α-PbO2-structured TiO2 with 2 Ti replaced by Al and 2 O replaced by Cl in a cell of 8 formula units, lowest arrangement found, stress-free, space group P1 by r²SCAN+rVV10 (remark: not checked against measurements; the α-PbO2-type cell is partly reconstructed; the α-PbO2-type cell's phonons weren't tested) -> shortest lattice constant 4.847 Å, middle lattice constant 4.864 Å, longest lattice constant 6.356 Å, volume per formula unit 36.69 Å³, largest displacement from an ideal site 1.48 Å